- Cd5Hg2S7 [R3m, #160]: PET-OMat-S (machine-learned potential) formation energy -0.50 eV per atom